Computed values

Q: What does HSE give for the (101̄1) Co₂Cu₂Al surface (R3̄m) (thickness t = 6.6 Å)?
A: The total magnetic moment per atom is 0.68 μB/atom.

Task: estimate the HSEsol result for Hf₂Pt₂Se₅Te₃ (Pm) (remark: doubtful: the average over energy may be far from the value at the Fermi level itself, and can even change the other way).
Answer: near-Fermi-level density of states (DOS, window half-width ≈ 0.4 eV) 0.108 states/eV per atom

Task: estimate the vdW-DF3-opt2 result for Pt substituting for Ru (next to 4 Al and 4 Ti) in Ti3Ru4Al (Pmmm) (1 in 16) (remark: doubtful: it includes the strain energy of another functional's geometry).
Answer: substitution energy -0.84 eV

Task: estimate the HSE result for CdHg₂Te₃ (Pmm2).
Answer: calculated max. energy gap near EF 0.417 eV and calculated occupied-unoccupied gap 0.417 eV